- RuCoNb [C2/m]: r²SCAN+SOC MAE density 0.56 MJ/m³, anisotropy energy E_ani 0.15 meV per magnetic atom
- SnFeMn2N [P4/mmm]: r²SCAN+SOC MAE density 0.31 MJ/m³, anisotropy energy E_ani 0.042 meV per magnetic atom, μ₀H_K 1.7 T, magnetic hardness parameter √(K/(μ₀M_s²)) 1.34, theoretical limit of the magnetic energy product (BH)_max 43 kJ/m³
- Ni10HfCa [Pmmm]: r²SCAN+SOC MAE density 0.42 MJ/m³, anisotropy energy E_ani 0.040 meV per magnetic atom, μ₀H_K 3.7 T, magnetic hardness parameter √(K/(μ₀M_s²)) 2.55, theoretical limit of the magnetic energy product (BH)_max 16 kJ/m³
- Co7Cr [P-6m2]: r²SCAN+SOC MAE density -0.27 MJ/m³, anisotropy energy E_ani -0.018 meV per magnetic atom
- Mn2VTe4 [C2/m]: r²SCAN+SOC MAE density 0.98 MJ/m³, anisotropy energy E_ani 0.37 meV per magnetic atom, μ₀H_K 3.4 T, magnetic hardness parameter √(K/(μ₀M_s²)) 1.55, theoretical limit of the magnetic energy product (BH)_max 103 kJ/m³
- SnMnTl2Te4 [I-42m]: r²SCAN+SOC MAE density 0.096 MJ/m³, anisotropy energy E_ani 0.15 meV per magnetic atom
- C6H12Cl2MnN4O2 [P2_1/c]: r²SCAN+SOC MAE density 0.0041 MJ/m³, anisotropy energy E_ani 0.0072 meV per magnetic atom
- SrMn2B6 [Immm]: r²SCAN+SOC MAE density 0.067 MJ/m³, anisotropy energy E_ani 0.018 meV per magnetic atom
- Cs2Cu2CrS4 [P42/mcm]: r²SCAN+SOC MAE density 0.11 MJ/m³, anisotropy energy E_ani 0.15 meV per magnetic atom
- Nb3CrSe6 [P6_322]: r²SCAN+SOC MAE density -0.43 MJ/m³, anisotropy energy E_ani -0.54 meV per magnetic atom
- Fe3Mg2Sb [R-3m]: r²SCAN+SOC MAE density -2.06 MJ/m³, anisotropy energy E_ani -0.42 meV per magnetic atom
- ZnCoY2 [P4/mmm]: r²SCAN+SOC MAE density -0.059 MJ/m³, anisotropy energy E_ani -0.031 meV per magnetic atom
- GaIrV2 [Immm]: r²SCAN+SOC MAE density 2.42 MJ/m³, anisotropy energy E_ani 0.41 meV per magnetic atom
- Pd3Ni2Fe3 [Pmmm]: r²SCAN+SOC MAE density 0.45 MJ/m³, anisotropy energy E_ani 0.058 meV per magnetic atom, μ₀H_K 0.84 T, magnetic hardness parameter √(K/(μ₀M_s²)) 0.56, theoretical limit of the magnetic energy product (BH)_max 363 kJ/m³
- MnRh2Ir [I-4m2]: r²SCAN+SOC MAE density -2.67 MJ/m³, anisotropy energy E_ani -0.92 meV per magnetic atom
- V2Ti [P6_3/mmc]: r²SCAN+SOC MAE density -0.022 MJ/m³, anisotropy energy E_ani -0.012 meV per magnetic atom
- Ir2NiCr [Pmmm]: r²SCAN+SOC MAE density 5.59 MJ/m³, anisotropy energy E_ani 0.90 meV per magnetic atom
- Ti3VZn4 [Pmmm]: r²SCAN+SOC MAE density 0.025 MJ/m³, anisotropy energy E_ani 0.019 meV per magnetic atom
- ZnCo5Mn4 [P4/mmm]: r²SCAN+SOC MAE density -1.21 MJ/m³, anisotropy energy E_ani -0.097 meV per magnetic atom
- Mn4CrSe8 [R-3m]: r²SCAN+SOC MAE density 0.063 MJ/m³, anisotropy energy E_ani 0.022 meV per magnetic atom, μ₀H_K 0.21 T, magnetic hardness parameter √(K/(μ₀M_s²)) 0.37, theoretical limit of the magnetic energy product (BH)_max 91 kJ/m³
- IrRuMn6 [P4/m]: r²SCAN+SOC MAE density -2.30 MJ/m³, anisotropy energy E_ani -0.26 meV per magnetic atom
- AlFe3Zr2 [R-3m]: r²SCAN+SOC MAE density 0.78 MJ/m³, anisotropy energy E_ani 0.15 meV per magnetic atom
- Fe5Sb2 [Ibam]: r²SCAN+SOC MAE density 0.0046 MJ/m³, anisotropy energy E_ani 0.0006 meV per magnetic atom
- CoMgLaGe2 [I-4m2]: r²SCAN+SOC MAE density -0.067 MJ/m³, anisotropy energy E_ani -0.042 meV per magnetic atom